At the r2SCAN+SOC level, Cu13 Pd2 [P-1, triclinic] shows a density of states N(E) averaged over approximately E_F ± 0.4 eV of 0.310 states/eV per atom.
According to TM, Fe3 Pd4 Ru1 Sc8 [I4/mmm, tetragonal] (at 9 GPa) has a density of states N(E) averaged over approximately E_F ± 0.4 eV of 0.349 states/eV per atom.
At the HSE06 level, Co3 Mo2 Si1 [P6_3/mmc, hexagonal] shows a density of states N(E) averaged over approximately E_F ± 0.4 eV of 0.627 states/eV per atom.
At the PBEsol+SOC level, Au2 B2 C1 U1 [I4/mmm, tetragonal] shows a density of states N(E) averaged over approximately E_F ± 0.4 eV of 0.996 states/eV per atom, a maximum local spin moment of 1.684 μB and a magnitude of the largest atomic orbital magnetic moment of 2.138 μB.
At the PBEsol level, Fe3 Mn1 Ni12 [P4/mmm, tetragonal] (+1% uniaxial strain along [110], other dimensions held) shows a density of states N(E) averaged over approximately E_F ± 0.4 eV of 0.843 states/eV per atom, a spin polarisation in the vicinity of the Fermi level of -39.36 %, a maximum local spin moment of 3.239 μB, an E(ε) − E(0) of 1.270 meV/atom and a uniaxial stress σ (positive in tension) of 3.764 GPa.
According to LDA, Zr2TiPtSe8 [P2/m] has a density of states N(E) averaged over approximately E_F ± 0.4 eV of 0.266 states/eV per atom.
At the TPSS level, HfGa2-type TiAl2 (+1% biaxial strain in the (001) plane) shows a density of states N(E) averaged over approximately E_F ± 0.4 eV of 0.457 states/eV per atom.
According to PBEsol, B2 C1 Ni2 Sc1 [I4/mmm, tetragonal] has a density of states N(E) averaged over approximately E_F ± 0.4 eV of 0.446 states/eV per atom, a G_Hill of 74.12 GPa, an aggregate Young's modulus Y (VRH) of 199.3 GPa, an elastic modulus C11 of 283.2 GPa, an elastic modulus C12 of 205.9 GPa and an elastic modulus C13 of 140.3 GPa.
According to PBEsol, In3 Pd4 Sn3 [Pm, monoclinic] has a density of states N(E) averaged over approximately E_F ± 0.4 eV of 0.373 states/eV per atom and an energy per atom referenced to the P2/c atomic arrangement of -3.456 meV/atom.
At the r2SCAN+D3(BJ) level, V3ReS6Se2 [Imm2] (on the lattice of Ta3ReS6Se2) shows a density of states N(E) averaged over approximately E_F ± 0.4 eV of 0.218 states/eV per atom, a spin polarisation in the vicinity of the Fermi level of 5.94 % and a maximum local spin moment of 1.170 μB.
At the PBEsol level, W2Ir3Ru3 [P-3m1] (on the lattice of Nb2Ir3Ru3) shows a density of states N(E) averaged over approximately E_F ± 0.4 eV of 0.605 states/eV per atom, a G_Hill of 201.5 GPa, an aggregate Young's modulus Y (VRH) of 500.0 GPa, an elastic modulus C11 of 606.1 GPa, an elastic modulus C12 of 183.0 GPa and an elastic modulus C13 of 166.4 GPa.
At the PBEsol level, B2 Co5 [C2/c, monoclinic] shows a density of states N(E) averaged over approximately E_F ± 0.4 eV of 1.037 states/eV per atom, a spin polarisation in the vicinity of the Fermi level of -54.28 %, a G_Hill of 99.23 GPa, an aggregate Young's modulus Y (VRH) of 265.6 GPa, a maximum local spin moment of 1.190 μB and a ν (Hill average) of 0.338.
At the vdW-DF-cx level, Ge4 Ir1 [P3_121, trigonal] (+1% uniaxial strain along [11-20]) shows a density of states N(E) averaged over approximately E_F ± 0.4 eV of 0.232 states/eV per atom.
At the r2SCAN level, In3 La3 Te8 Zr1 [R-3m, rhombohedral] (on the lattice of Y3In3ZrTe8) shows a density of states N(E) averaged over approximately E_F ± 0.4 eV of 0.122 states/eV per atom, a G_Hill of 21.53 GPa, an aggregate Young's modulus Y (VRH) of 52.22 GPa, an elastic modulus C11 of 58.88 GPa, an elastic modulus C12 of 14.21 GPa and an elastic modulus C13 of 18.28 GPa.
At the rVV10 level, Co6 Ge4 Si1 Sn1 [P6/mmm, hexagonal] (remark: doubtful) shows a density of states N(E) averaged over approximately E_F ± 0.4 eV of 0.544 states/eV per atom.
At the LDA level, Ba1 Co4 P8 Sr1 [P4/mmm, tetragonal] (at 12 GPa) shows a density of states N(E) averaged over approximately E_F ± 0.4 eV of 0.535 states/eV per atom.